Si2N2O, recoiling Si atom, sinoite structure, axes c < b < a, bonded to 3 N and 1 O, 200-atom cell at 0 K, kicked about 3° off the line of one of its bonds, towards that neighbour, 3° from pointing at a bonded neighbour, 97° from the c axis, on a line that passes 0.1 Å from the O atom 1.6 Å ahead, one trajectory after a recoil of 32.6 eV | r2SCAN molecular dynamics | potential energy increase ΔU with respect to the ideal lattice after 415.71 fs: 11.76 eV
Sb₂Te₃ (diantimony tritelluride), recoiling Te atom, tetradymite structure, bonded to 3 Sb, 140-atom cell at 0 K, at r2SCAN+rVV10's lattice, kicked along [0.93 -1 0.07 0.06], 19° from pointing at a bonded neighbour, on a line that passes 1.0 Å from the Sb atom 2.8 Å ahead, one trajectory after a recoil of 18.8 eV | PBEsol on r2SCAN geometries (remark: not checked against measurements) | max. PE over trajectory frames (perfect lattice taken as zero): 9.99 eV
WSe₂ (tungsten(IV) selenide), recoiling Se atom, 2H polytype, bonded to 3 W, 150-atom cell at 0 K, at r2SCAN+rVV10's lattice, kicked along [-1 0.04 0.96 0.42], 4° from pointing at a bonded neighbour, on a line that passes 0.2 Å from the W atom 2.5 Å ahead, one trajectory after a recoil of 35.7 eV | r2SCAN (remark: not checked against measurements) | max. PE over trajectory frames (perfect lattice taken as zero): 27.10 eV
HfO₂ (hafnium(IV) oxide), recoiling O atom, monoclinic baddeleyite structure, axes a < b < c, β = 99°, bonded to 3 Hf, 192-atom cell at 0 K, kicked about 3° off [100], 34° from pointing at a bonded neighbour, on a line that passes 1.1 Å from the O atom 2.8 Å ahead, one trajectory after a recoil of 27.1 eV | RPBE on r2SCAN geometries (remark: not checked against measurements) | max. PE over trajectory frames (perfect lattice taken as zero): 18.70 eV
GaN in P63mc, recoiling Ga atom, wurtzite structure, bonded to 4 N, 192-atom cell at 0 K, kicked about 3° off [11-20], 33° from pointing at a bonded neighbour, on a line that passes 0.2 Å from the Ga atom 3.2 Å ahead, one trajectory after a recoil of 74 eV | r2SCAN (remark: not checked against measurements; the pseudopotentials are a few % off in the closest collision) | max. PE over trajectory frames (perfect lattice taken as zero): 50.12 eV